DFT results

crystal; space group; system; method; remark; result
orthorhombic CsAgCl2; -; p-type carriers; HSE06 + spin-orbit coupling; -; "Seebeck coefficient at 900 K (doping 1e+18 per cm³) 765 μV/K; Seebeck coefficient at 900 K (doping 1e+19 per cm³) 567 μV/K; Seebeck coefficient at 900 K (doping 1e+20 per cm³) 368 μV/K; Seebeck coefficient at 900 K (doping 1e+21 per cm³) 170 μV/K"
Al3AsTe3; Cm; -; r2SCAN and r2SCAN+rVV10; signs depend on the cell's orientation; "Pockels coefficient (r11) -1.10 pm/V; Pockels coefficient (r33) 0.50 pm/V; Pockels coefficient (r51) -0.42 pm/V; Pockels coefficient (r13) -0.31 pm/V"
AgCuCrF6; C2/c; -; r2SCAN+U; -; "rms displacement at 298 K (Cr, a) 0.101 Å; rms displacement at 298 K (Cr, b) 0.097 Å; rms displacement at 298 K (Cr, c) 0.127 Å; rms displacement at 298 K (F, a) 0.136 Å; rms displacement at 298 K (F, b) 0.133 Å; rms displacement at 298 K (F, c) 0.157 Å"
BaCrAsO6; P312; -; r2SCAN+U; without LO-TO splitting; highest zone-center phonon 725 cm⁻¹